Calculated properties

Formula & Space group & System & Theory & Calculated band gap [eV] \\
\hline
In3Ga3NP4As & P1 & biaxially strained by +1.5% in the (010) plane & HSE & 0.9 \\
Ag2SnSbSe4 & P2/m & -3.6% biaxial strain in the (001) plane & HSE & 0.0 \\
InBi4Se7 & P-3m1 & - & HISS+SOC & 0.0 \\
SrO2 & I4/mmm & +2% strain along the [100] axis, no transverse cell relaxation & r²SCANh & 4.2 \\